- diamond-cubic Ge in Fd-3m, Si on Ge's site, neutral: DFT (PBEsol) distance from Si to Ge (the 4 nearest Ge) 2.43 Å